Calculated properties

CaY5P4 in #164 by DFT (r2SCAN) => volume 26.7 Å³/atom